Calculated properties

1. bare W(110), MoOCl4 adsorbed on a full inhibitor layer of acetic acid (bound by AcOH → C2H3O2* + ½ H2; 7.4 per nm²), 1.48 nm² cell: transition-state theory on r2SCAN+rVV10 (remark: not checked against measurements; each molecule is taken to wait as the bound ion; the adsorbed precursor is ionized, so this holds only at about one per cell; with estimated vibrations) Arrhenius activation energy Ea,des for desorption of the intact molecule, T = 400 °C 2.11 eV, log10 of the frequency factor for molecular desorption in s⁻¹ at 400 °C 16.6, lg(k_des/s⁻¹), molecular desorption, T = 250 °C -3.8, lg(k_des/s⁻¹), molecular desorption, T = 400 °C 0.8, lg(k_des/s⁻¹), molecular desorption, T = 550 °C 3.6
2. a-SiO₂ with a surface OH coverage of 4.1 per nm², MoOF4 adsorbed on a full inhibitor layer of (dimethylamino)trimethylsilane (bound by SiMe3(NMe2) + H* → SiC3H9* + C2H7N; 2.8 per nm²), less one molecule per cell,, 1.45 nm² cell: transition-state theory on r2SCAN+rVV10 (remark: not checked against measurements; one patch of a glass that a learned potential made; the slab has a lower form; with estimated vibrations) Arrhenius activation energy Ea,des for desorption of the intact molecule, T = 400 °C 0.81 eV, log10 of the frequency factor for molecular desorption in s⁻¹ at 400 °C 17.1, lg(k_des/s⁻¹), molecular desorption, T = 250 °C 9.3, lg(k_des/s⁻¹), molecular desorption, T = 400 °C 11.0, lg(k_des/s⁻¹), molecular desorption, T = 550 °C 12.1